HSE06 run on regular O atom (as a self-trapping site) near the interface of amorphous HfO2 on amorphous In3GaZn2O8, 6.2 Å deep in the a-HfO2 layer measured from interface 2, bonded to 2 Hf (remark: one site in one model; this method missed its lab check) finished: (+2/0) charge transition level above the VBM of amorphous In3GaZn2O8 = 1.03 eV, depth of the (+2/0) defect level below the conduction band edge of amorphous In3GaZn2O8 = 1.24 eV, (+2/0) charge transition level above the VBM of amorphous HfO2 = 0.93 eV, depth of the (+2/0) defect level below the conduction band edge of amorphous HfO2 = 4.63 eV